Formula	Symmetry	System	Method	Remark	Result
Pt1 Se1 Te1	C2/m, monoclinic	-	r2SCAN+D3(BJ)	-	electronic density of states near the Fermi level (within about 0.2 eV) 0.334 states/eV per atom
Al2 Mo1 Ru3	P4/mmm, tetragonal	at the lattice parameters of MoRu3Si2	r2SCAN	-	electronic density of states near the Fermi level (within about 0.2 eV) 0.614 states/eV per atom
Ag1 Rh1 Sr2	P4/mmm, tetragonal	-	PBEsol	doubtful	electronic density of states near the Fermi level (within about 0.2 eV) 0.275 states/eV per atom
C1 Hf2 S1	R-3m, rhombohedral	at the lattice parameters of Hf2CSe	WC	-	electronic density of states near the Fermi level (within about 0.2 eV) 0.338 states/eV per atom; mean Fermi speed 3.784 10⁵ m/s
Ni1 Pd4	I4/mmm, tetragonal	uniaxial [110] strain of -2%	HSE06	-	electronic density of states near the Fermi level (within about 0.2 eV) 0.474 states/eV per atom; spin polarization ratio near the Fermi energy -58.19 %; maximum local spin moment 1.364 μ_B; energy relative to the unstrained structure 1.561 meV/atom; σ_uniaxial (tensile > 0) -1.643 GPa
Au1 Hf1 In1 Ir1	F-43m, cubic	at the lattice parameters of HfIrCuIn	PBEsol	-	electronic density of states near the Fermi level (within about 0.2 eV) 0.514 states/eV per atom; mean Fermi speed 5.424 10⁵ m/s; direction-averaged Drude plasma frequency 5.125 eV; ⟨ρλ⟩ (orientational average) 11.30 10⁻¹⁶ Ω m²
delta-AuSn	P63/mmc	+1% uniaxial strain along [0001], other dimensions held	MS2	-	electronic density of states near the Fermi level (within about 0.2 eV) 0.331 states/eV per atom; mean Fermi speed 11.53 10⁵ m/s; energy relative to the unstrained structure 1.508 meV/atom; σ_uniaxial (tensile > 0) 1.808 GPa
Rh6SnSb	Fm-3m	-	LDA	-	electronic density of states near the Fermi level (within about 0.2 eV) 0.965 states/eV per atom
Ga1 Ru2 Y2	Immm, orthorhombic	-	HISS	-	electronic density of states near the Fermi level (within about 0.2 eV) 0.379 states/eV per atom; Voigt–Reuss–Hill shear modulus 43.93 GPa; polycrystalline Young's modulus (Hill) 117.7 GPa; VRH Poisson's ratio 0.339; v_L (polycrystal) 4.892 km s⁻¹; S-wave velocity of the polycrystalline material 2.414 km s⁻¹
In1 Ru3 V2	P4/mmm, tetragonal	-	rev-vdW-DF2	-	electronic density of states near the Fermi level (within about 0.2 eV) 1.009 states/eV per atom
Al4 Ge2 La1 Ni1	R-3m, rhombohedral	(0001) in-plane biaxial strain of +2%, no out-of-plane cell relaxation	vdW-DF-C09	-	electronic density of states near the Fermi level (within about 0.2 eV) 0.246 states/eV per atom
Mo1 N1	P6_3/mmc, hexagonal	-	optB88-vdW	-	electronic density of states near the Fermi level (within about 0.2 eV) 0.383 states/eV per atom